[r²SCAN+rVV10] SbOSe (C2, No. 5): mean Bader basin volume (Sb) = 20.8 Å³, mean Bader basin volume (O) = 13.9 Å³, mean Bader basin volume (Se) = 28.9 Å³
[r²SCAN+rVV10 shifted to the HSE06 gap] NaBeInCl4 (P21/m, No. 11): refractive index at 589 nm (at 5° from a) = 1.87, refractive index at 589 nm (along b) = 1.90, refractive index at 589 nm (nearly perpendicular to the ab plane) = 1.92
[r²SCAN] Sr3Ca13 (Amm2, No. 38): mean Bader charge (Sr) = 0.79 e, mean Bader charge (Ca) = -0.18 e
[r²SCAN] Tl2CdRuO6 (R3, No. 146): magnetisation = 0.19 T, spin polarisation at Fermi level = -70 %
[r²SCAN] LaTaVGe2 (I-4m2, No. 119): resistivity times mean free path along worst axis = 52.2 ×10⁻¹⁶ Ω m²
[r²SCAN+U+rVV10 shifted to the HSE06 gap] NaHgMnCl5 (C2/c, No. 15): refractive index at 589 nm (perpendicular to the bc plane) = 1.85, refractive index at 589 nm (along b) = 1.87, refractive index at 589 nm (along c) = 1.90
[r²SCAN] Sr3LaAl8 (R3m, No. 160) (remark: metallic, and in good metals electrons carry most of the heat): bulk over shear modulus = 1.31, longitudinal sound speed = 5.54 km/s, transverse sound speed = 3.41 km/s, mean sound speed = 3.76 km/s, Debye temperature = 393 K, minimum lattice thermal conductivity = 0.85 W/(m K)
[r²SCAN] La2Ag3In4Al (P-4m2, No. 115): electrons per atom (filled shells, In 5s) = 1.2, band centre from the Fermi level (filled shells, In 5s) = -5.81 eV, electrons per atom (filled shells, In 5p) = 2.3, band centre from the Fermi level (filled shells, In 5p) = -2.46 eV, electrons per atom (filled shells, Al 3p) = 2.2, band centre from the Fermi level (filled shells, Al 3p) = -3.09 eV